Simulation summary

formula & space group & case & method & remark & result \\
\hline
beta-Si₃N₄ & - & defect pair of a Si vacancy defect and a H interstitial, N↑ − N↓ equivalent to 0 μB at q = -1 and 1 μB at q = -2, higher-lying local minimum at q = -1 & HISS & one charge is never the lowest (negative U); from an extrapolated curve; such barriers missed their lab check, and real ones can be far lower & classical hole capture barrier at charge -2 from the configuration coordinate diagram 0.42 eV \\
4H-SiC & - & defect pair of a N substitutional on C and an O substitutional on C, hk configuration on the C sublattice, M = 1 μB (q = 0) and 0 μB (q = -1), metastable geometry in the -1 charge state & HSE06 & one charge is never the lowest (negative U); such barriers missed their lab check, and real ones can be far lower & height of the crossing point above the initial-state minimum in the configuration coordinate diagram, electron capture at q = 0 0.12 eV; nonradiative electron capture barrier in the Marcus approximation, charge state 0 before capture 0.12 eV; Marcus-theory energy barrier to hole capture, initial charge -1 2.03 eV \\
alpha-Al₂O₃ & - & Fe interstitial, N↑ − N↓ equivalent to 0 μB at q = +2 and 1 μB at q = +1, higher-lying local minimum at q = +1 & r2SCAN & the spin is unsure; a lower electronic state was found; a real capture probably passes through an excited state; from an extrapolated curve; such barriers missed their lab check, and real ones can be far lower & height of the crossing point above the initial-state minimum in the configuration coordinate diagram, electron capture at q = +2 0.30 eV \\
Ga1 In1 O4 Zn1 & P2/m, #10 & defect pair of a Sn substitutional on Ga and a Ga vacancy defect, ordered cations, spin moment of 1 μB in the -1 charge state and 0 μB in the -2 charge state & r2SCAN & one charge is never the lowest (negative U); such barriers missed their lab check, and real ones can be far lower & height of the crossing point above the initial-state minimum in the configuration coordinate diagram, electron capture at q = -1 0.21 eV; nonradiative electron capture barrier in the Marcus approximation, charge state -1 before capture 0.24 eV; Marcus-theory energy barrier to hole capture, initial charge -2 0.05 eV \\
β-Ga₂O₃ & C2/m, #12 & defect pair of a N substitutional on O and an O vacancy defect, on O bonded to 4 Ga at 2.01 Å on average and O bonded to 3 Ga at 1.87 Å on average, magnetization 1 μB per cell at charge 0 and 0 μB per cell at charge -1, not the lowest-energy form at charge 0 & HISS & one charge is never the lowest (negative U); such barriers missed their lab check, and real ones can be far lower & height of the crossing point above the initial-state minimum in the configuration coordinate diagram, electron capture at q = 0 0.12 eV; nonradiative electron capture barrier in the Marcus approximation, charge state 0 before capture 0.14 eV \\
diamond-cubic Ge & Fd-3m & As on Ge's site next to C on Ge's site, net spin 0 μB at charge +1 and 1 μB at charge 0 & HSE06 & a lower electronic state was found; the pair isn't bound at some charges; from an extrapolated curve; such barriers missed their lab check, and real ones can be far lower & height of the crossing point above the initial-state minimum in the configuration coordinate diagram, electron capture at q = +1 0.00 eV; nonradiative electron capture barrier in the Marcus approximation, charge state +1 before capture 0.01 eV; Marcus-theory energy barrier to hole capture, initial charge 0 0.01 eV \\
rutile TiO2 & P42/mnm & Pt on Ti's site, net spin 2 μB at charge +2 and 1 μB at charge +1 & r2SCAN & the spin is unsure; depends on the cell's size; such barriers missed their lab check, and real ones can be far lower & height of the crossing point above the initial-state minimum in the configuration coordinate diagram, electron capture at q = +2 1.07 eV \\
hexagonal GaN & - & defect pair of a B substitutional on Ga and a N vacancy defect, N↑ − N↓ equivalent to 1 μB at q = +2 and 0 μB at q = +1, higher-lying local minimum at q = +1 & r2SCAN & one charge is never the lowest (negative U); such barriers missed their lab check, and real ones can be far lower & height of the crossing point above the initial-state minimum in the configuration coordinate diagram, electron capture at q = +2 0.49 eV; classical hole capture barrier at charge +1 from the configuration coordinate diagram 0.16 eV \\